{"compound": "the gas-phase reaction SiCl3(CH2CH2CH3) + SiH(OSiH3)3 → Si(OSiH3)3(SiCl2(CH2CH2CH3)) + HCl", "system": "second reactant: a molecular model of a hydride; surface modeled: silica", "method": "ωB97X-D3(BJ)", "Si–Cl bond distance (reacting bond, first reactant) [angstrom]": 2.04, "first-reactant Mayer bond order for the Si–Cl bond that undergoes reaction": 1.20, "Hirshfeld stockholder charge of the first reactant's silicon atom [e]": 0.36, "second reactant's reacting H–Si bond length [angstrom]": 1.47, "Mayer bond order of the second reactant's reacting hydrogen–silicon bond": 0.97}
{"compound": "pre-reaction complex of the gas-phase protolysis SiCl₄ + N₂H₄ → SiCl₃NHNH₂ + HCl", "system": "singlet", "method": "ωB97X-D3(BJ)", "Si–Cl distance (bond broken in the reaction) [angstrom]": 2.08, "Mayer bond order of the reaction's scissile Si–Cl bond": 1.10, "H–N distance (bond broken in the reaction) [angstrom]": 1.02, "Mayer bond order of the reaction's scissile H–N bond": 0.98, "silicon–nitrogen distance for the bond that the reaction forms [angstrom]": 2.04, "Mayer bond index of the Si-N bond that the reaction creates": 0.70}
{"compound": "reactant complex of the gas-phase silylation Ni(tmeda)Cl2 + Si2H6 → Ni(tmeda)(SiH3)Cl + SiH3Cl", "system": "triplet; tmeda: tetramethylethylenediamine", "method": "ωB97X-V", "silicon–chlorine distance for the bond that the reaction forms [angstrom]": 3.52, "Mayer bond index of the Si-Cl bond that the reaction creates": 0.03}
{"compound": "an intermediate of the gas-phase ligand exchange ScCl3 + SiH2Cl2 → ScHCl2 + SiHCl3", "system": "singlet, with both the old and the new bonds", "method": "ωB97X-D3(BJ)", "silicon–chlorine distance for the bond that the reaction forms [angstrom]": 2.19, "Mayer bond index of the Si-Cl bond that the reaction creates": 0.83}
{"compound": "transition state for the gas-phase silylation reaction SiH₂Cl₂ + Si₂Cl₆ → SiH₂ClSiCl₃ + SiCl₄", "system": "singlet path", "method": "ωB97X-D3(BJ)", "breaking Si–Cl bond length [angstrom]": 2.23, "Mayer bond order for the Si-Cl bond being cleaved": 0.66, "interatomic distance of the Si–Si bond undergoing cleavage [angstrom]": 2.99, "Mayer bond index of the cleaving Si–Si bond": 0.31, "forming Si-Si bond distance [angstrom]": 2.65, "MBO(Si–Si) for the bond being formed": 0.54}
{"compound": "TS for the abstraction SiHCl₃ + SiH₃ → SiHCl₂ + SiH₃Cl in the gas phase", "system": "doublet path", "method": "ωB97X-D3(BJ)", "breaking Si–Cl bond length [angstrom]": 2.39, "Mayer bond order for the Si-Cl bond being cleaved": 0.60, "bond-forming Si···Cl distance [angstrom]": 2.42, "Mayer bond order of the forming Si-Cl bond": 0.54}
{"compound": "gas-phase reaction SiCl(CH3)3 + Si(NH2)(OSiH3)3 → Si(CH3)3(NH2) + SiCl(OSiH3)3", "system": "second reactant: a molecular model of an amino group on oxide; surface modeled: silicon oxynitride", "method": "ωB97X-D3(BJ)", "Si–Cl bond distance (reacting bond, first reactant) [angstrom]": 2.08, "first-reactant Mayer bond order for the Si–Cl bond that undergoes reaction": 1.09, "Hirshfeld stockholder charge of the first reactant's silicon atom [e]": 0.39, "second reactant's reacting Si–N bond length [angstrom]": 1.70, "Mayer bond order of the second reactant's reacting silicon–nitrogen bond": 1.31, "Hirshfeld charge of the reacting Si atom in the second reactant [e]": 0.58}
{"compound": "the transition state of the gas-phase ligand exchange NbCl5 + SiH2I2 → NbCl4I + SiH2ClI", "system": "singlet path", "method": "ωB97X-D3(BJ)", "bond-forming Si···Cl distance [angstrom]": 2.29, "Mayer bond order of the forming Si-Cl bond": 0.70}
{"compound": "gas-phase reaction SiCl3(CH2CH2CH3) + SiF(OH)(OSiH3)2 → SiCl2(CH2CH2CH3)(OSiF(OSiH3)2) + HCl", "system": "second reactant: a molecular model of a silanol beside a fluoride; surface modeled: silica", "method": "ωB97X-D3(BJ)", "Si–Cl bond distance (reacting bond, first reactant) [angstrom]": 2.04, "first-reactant Mayer bond order for the Si–Cl bond that undergoes reaction": 1.20, "Hirshfeld stockholder charge of the first reactant's silicon atom [e]": 0.36, "second reactant's reacting H–O bond length [angstrom]": 0.96, "Mayer bond order of the second reactant's reacting hydrogen–oxygen bond": 0.93}
{"compound": "prereaction complex for the ligand exchange AlCl₃(g) + SiH₃N(CH₃)₂(g) → Al(N(CH₃)₂)Cl₂(g) + SiH₃Cl(g)", "system": "singlet", "method": "ωB97X-D3(BJ)", "silicon–chlorine distance for the bond that the reaction forms [angstrom]": 3.39, "Mayer bond index of the Si-Cl bond that the reaction creates": 0.05}
{"compound": "the transition state of the gas-phase reaction SiCl(CH3)3 + HOSiH2OSiH2OH → Si(CH3)3(OSiH2OSiH2OH) + HCl", "system": "singlet path; second reactant: a molecular model of a pair of neighbouring silanols; surface modeled: silica", "method": "ωB97X-D3(BJ)", "breaking Si–Cl bond length [angstrom]": 2.40, "Mayer bond order for the Si-Cl bond being cleaved": 0.65, "breaking H–O bond length [angstrom]": 0.98, "Mayer bond order for the H-O bond being cleaved": 0.84, "bond-forming Si···O distance [angstrom]": 2.10, "Mayer bond order of the forming Si-O bond": 0.46}
{"compound": "gaseous SiCl3(NH3)⁺", "system": "singlet, cation of: amminetrichlorosilicon", "method": "ωB97X-D3(BJ)", "silicon–chlorine distance (centre to ligand) [angstrom]": 1.985, "distance between Si and N [angstrom]": 1.878, "angle subtended at Si by two Cl atoms [°]": 115, "angle subtended at Si by Cl and N [°]": 103}
{"compound": "gas-phase oxidative addition Rh(EtCp) + SiH2Cl2 → Rh(SiH2Cl)(EtCp)Cl", "method": "ωB97X-D3(BJ)", "distance in the product between the formerly bonded Si and Cl atoms [angstrom]": 2.92, "MBO of the broken Si–Cl bond in the product": 0.11, "r(Rh–Si) for the bond formed in the product [angstrom]": 2.31, "Mayer bond order of the new Rh-Si bond in the product": 0.90, "r(Rh–Cl) for the bond formed in the product [angstrom]": 2.27, "Mayer bond order of the new Rh-Cl bond in the product": 0.83}
{"compound": "saddle point of the gas-phase SiCl(CH₃)₃ + SiF(OSiH₃)₃ → SiF(CH₃)₃ + SiCl(OSiH₃)₃ reaction", "system": "singlet path; second reactant: a molecular model of a fluoride; surface modeled: silica", "method": "ωB97X-D3(BJ)", "breaking Si–Cl bond length [angstrom]": 2.74, "Mayer bond order for the Si-Cl bond being cleaved": 0.32, "breaking Si–F bond length [angstrom]": 1.72, "Mayer bond order for the Si-F bond being cleaved": 0.70, "bond-forming Si···F distance [angstrom]": 1.84, "Mayer bond order of the forming Si-F bond": 0.52}
{"compound": "gas-phase reaction SiCl(CH3)3 + SiF(OSiH3)3 → SiF(CH3)3 + SiCl(OSiH3)3", "system": "second reactant: a molecular model of a fluoride; surface modeled: silica", "method": "ωB97X-D3(BJ)", "Si–Cl bond distance (reacting bond, first reactant) [angstrom]": 2.08, "first-reactant Mayer bond order for the Si–Cl bond that undergoes reaction": 1.09, "Hirshfeld stockholder charge of the first reactant's silicon atom [e]": 0.39, "second reactant's reacting Si–F bond length [angstrom]": 1.58, "Mayer bond order of the second reactant's reacting silicon–fluorine bond": 1.22, "Hirshfeld charge of the reacting Si atom in the second reactant [e]": 0.63}
{"compound": "the gas-phase abstraction CuCl + SiH3 → Cu + SiH3Cl", "method": "ωB97X-D3(BJ)", "d(Si–Cl) of the new bond in the second product [angstrom]": 2.05, "Mayer's bond order for the new silicon-chlorine bond in the second-listed product": 1.13, "Hirshfeld charge on Si in the second product [e]": 0.34}
{"compound": "metathesis reaction SiF₄ + AlCl₃ → SiClF₃ + AlCl₂F in the gas phase", "method": "ωB97X-D3(BJ)", "length of the newly formed Si–Cl bond in the first product [angstrom]": 2.00, "first-product Mayer bond order for the newly created Si–Cl bond": 1.28, "Hirshfeld atomic charge of silicon in product 1 [e]": 0.59, "d(Al–F) of the new bond in the second product [angstrom]": 1.64, "Mayer's bond order for the new aluminum-fluorine bond in the second-listed product": 1.15, "Hirshfeld charge on Al in the second product [e]": 0.64}
{"compound": "the product complex of the gas-phase reaction MoCl5 + Si(NH2)4 → Mo(NH2)Cl4 + SiCl(NH2)3", "system": "doublet; second reactant: a molecular model of an amino group; surface modeled: silicon nitride", "method": "ωB97X-D3(BJ)", "silicon–chlorine distance for the bond that the reaction forms [angstrom]": 2.05, "Mayer bond index of the Si-Cl bond that the reaction creates": 1.15}
{"compound": "protonolysis reaction SiCl₄(g) + (CH₃)₃CNH₂(g) → SiCl₃NHC(CH₃)₃(g) + HCl(g)", "method": "ωB97X-D3(BJ)", "Si–Cl bond distance (reacting bond, first reactant) [angstrom]": 2.02, "first-reactant Mayer bond order for the Si–Cl bond that undergoes reaction": 1.25, "Hirshfeld stockholder charge of the first reactant's silicon atom [e]": 0.34, "second reactant's reacting H–N bond length [angstrom]": 1.02, "Mayer bond order of the second reactant's reacting hydrogen–nitrogen bond": 0.99}
{"compound": "gaseous SiCl", "system": "name: chlorosilylidyne radical", "method": "ωB97X-D3(BJ)", "distance between Si and Cl [angstrom]": 2.063}
{"compound": "SiCl₄ + CH₃OH → SiCl₃OCH₃ + HCl TS (protolysis, gas phase)", "system": "singlet path", "method": "ωB97X-D3(BJ)", "breaking Si–Cl bond length [angstrom]": 2.57, "Mayer bond order for the Si-Cl bond being cleaved": 0.53, "breaking H–O bond length [angstrom]": 1.09, "Mayer bond order for the H-O bond being cleaved": 0.59, "bond-forming Si···O distance [angstrom]": 1.75, "Mayer bond order of the forming Si-O bond": 0.87}
{"compound": "gaseous SiCl2(OSiMe3)", "system": "name: dichloro(trimethylsiloxo)silicon", "method": "ωB97X-D3(BJ)", "silicon–chlorine distance (centre to ligand) [angstrom]": 2.057, "silicon–oxygen distance (centre to ligand) [angstrom]": 1.605, "Cl-Si-Cl angle (at the central atom) [degrees]": 107, "Cl-Si-O angle (at the central atom) [degrees]": 110}
{"compound": "encounter complex of SiH₂Cl₂ and SiH₂ preceding the gas-phase insertion that yields SiH₂ClSiH₂Cl", "system": "singlet", "method": "ωB97X-D3(BJ)", "Si–Cl distance (bond broken in the reaction) [angstrom]": 2.06, "Mayer bond order of the reaction's scissile Si–Cl bond": 1.16, "internuclear distance R(Si–Si) of the bond created by the reaction [angstrom]": 2.39, "Si–Si Mayer bond order (bond formed in the reaction)": 0.68, "silicon–chlorine distance for the bond that the reaction forms [angstrom]": 3.71, "Mayer bond index of the Si-Cl bond that the reaction creates": 0.03}
{"compound": "gaseous SiCl2(PMe3)", "method": "PBE0-D3(BJ)", "interatomic distance between the central silicon atom and the chlorine atom of the ligand [angstrom]": 2.164, "interatomic distance between the central silicon atom and the phosphorus atom of the ligand [angstrom]": 2.363, "partial charge on the central Si from IAO population analysis [e]": 0.29, "QTAIM charge on the central Si [e]": 1.41}
{"compound": "the reactant complex of the gas-phase ligand exchange BCl3 + SiH3N(CH3)2 → BCl2N(CH3)2 + SiH3Cl", "system": "singlet", "method": "ωB97X-D3(BJ)", "silicon–chlorine distance for the bond that the reaction forms [angstrom]": 3.07, "Mayer bond index of the Si-Cl bond that the reaction creates": 0.09}
{"compound": "association complex formed by TaCl₅ and SiH(CH₃)₃ in the gas phase before they exchange ligands to yield TaHCl₄ and SiCl(CH₃)₃", "system": "singlet", "method": "ωB97X-D3(BJ)", "silicon–chlorine distance for the bond that the reaction forms [angstrom]": 3.56, "Mayer bond index of the Si-Cl bond that the reaction creates": 0.00}
{"compound": "the gas-phase protolysis SiH3N(CH3)2 + HCl → SiH3Cl + HN(CH3)2", "method": "ωB97X-D3(BJ)", "length of the newly formed Si–Cl bond in the first product [angstrom]": 2.05, "first-product Mayer bond order for the newly created Si–Cl bond": 1.13, "Hirshfeld atomic charge of silicon in product 1 [e]": 0.34, "d(H–N) of the new bond in the second product [angstrom]": 1.01, "Mayer's bond order for the new hydrogen-nitrogen bond in the second-listed product": 0.98}
{"compound": "SiH₂Cl₂ + CH₃CH(CH₃)OH → SiH₂ClOCH(CH₃)₂ + HCl TS (protolysis, gas phase)", "system": "singlet path", "method": "ωB97X-D3(BJ)", "breaking Si–Cl bond length [angstrom]": 2.63, "Mayer bond order for the Si-Cl bond being cleaved": 0.45, "breaking H–O bond length [angstrom]": 1.08, "Mayer bond order for the H-O bond being cleaved": 0.63, "bond-forming Si···O distance [angstrom]": 1.76, "Mayer bond order of the forming Si-O bond": 0.81}
{"compound": "the reactant complex of the gas-phase silylation AlCl3 + Si2H6 → Al(SiH3)Cl2 + SiH3Cl", "system": "singlet", "method": "ωB97X-D3(BJ)", "silicon–chlorine distance for the bond that the reaction forms [angstrom]": 3.51, "Mayer bond index of the Si-Cl bond that the reaction creates": 0.03}
{"compound": "the product complex of the gas-phase silylation TaCl5 + Si2Cl6 → Ta(SiCl3)Cl4 + SiCl4", "system": "singlet", "method": "ωB97X-D3(BJ)", "silicon–chlorine distance for the bond that the reaction forms [angstrom]": 2.03, "Mayer bond index of the Si-Cl bond that the reaction creates": 1.19}
{"compound": "intermediate in the aqueous cleavage of the Si-Cl bond of Si(SiH3)3-Cl (a cluster model of silicon after a halogen's etch) by F⁻", "system": "2 further explicit waters, etchant at 1 mol/L, associative path; at this point: adduct", "method": "B3LYP-D4/C-PCM", "distance between the central Si and the leaving Cl [angstrom]": 2.728, "length of the new Si-F bond [angstrom]": 1.726, "angle of the new bond relative to the bond to the leaving group [°]": 179}
{"compound": "transition state of the gas-phase ligand exchange Co(tmeda)Cl2 + Si2H6 → CoH(tmeda)Cl + SiH3SiH2Cl", "system": "quartet path; tmeda: tetramethylethylenediamine", "method": "ωB97X-D3(BJ)", "bond-forming Si···Cl distance [angstrom]": 2.26, "Mayer bond order of the forming Si-Cl bond": 0.74}